DFT results

FeCuNi3 (Imm2) by PET-OMat-S (machine-learned potential) -> bulk modulus 174 GPa
NbW4V5 (P4/mmm), in the NbW4Mo5 lattice by r²SCAN+rVV10 -> density of states within about 0.2 eV of the Fermi level 1.094 states/eV per atom
MnCoAl2 (P4/mmm), in the MnCoZn2 lattice by PBEsol+SOC -> magnetic moment 0.8 μB per atom
ZnS (P42/mnm) by r²SCAN+D3(BJ) (remark: doubtful: it includes the strain energy of another functional's geometry) -> formation energy -1.0 eV per atom; vs experimental value: ZnS (phase not stated): formation enthalpy = -205.98 kJ/mol (298.15 K)
Ti4PtNiAl6 (Imm2), -0.5% biaxial strain in the (001) plane by PBEsol -> volume 15 Å³ per atom
In3ScO6 (R-3), under +1.8% shear between [11-20] and [0001] by PBEsol (remark: doubtful) -> hole mass (harmonic mean over directions) 2.108 m_e
elemental sulfur (C2/c), at p = 6 GPa by HLE16 -> theoretical band gap 1.8 eV; vs experimental value: S (orthorhombic, Fddd) at ambient pressure: band gap = 2.6 eV
Ba3HfSnO7 (I4mm) by G0W0+BSE -> refractive index at 589 nm with excitons 2.112
KRb2Ag3O6 (C2/m), C2/m order with 33% unlike pairs by PBEsol -> volume 17 Å³ per atom
NbMnCoPt (Pmmm) by PBEsol+DMFT -> largest lasting moment of a d shell in the paramagnet 1.722 μB, largest instantaneous moment of a d shell 2.536 μB, mass enhancement of the quasiparticles 3.134
silver(I) tricyanomethanide (Ima2) by HSE06+BSE -> binding energy of the lowest direct exciton 1.819 eV, energy of the lowest bright exciton 4.009 eV, refractive index at 589 nm with excitons 2.074
Sm2ZnSi (P4/mmm) by HSE06 -> magnetic moment 3.1 μB per atom
FeCoNi3 (Cmcm) by r2SCAN -> magnetic moment 1.4 μB per atom
Ag5Mn2Sb (I4mm) by r2SCAN -> formation energy 0.1 eV per atom
Sr3Cu2Zn2As4 (P-3m1), biaxially strained by +2.4% in the (0001) plane, cell otherwise fixed by SevenNet-l3i5 (machine-learned potential) -> energy relative to the unstrained cell 11.38 meV/atom, mean in-plane stress, positive in tension 3.136 GPa
C7H6N4S3 (P-1) by HSE12s -> theoretical band gap 2.7 eV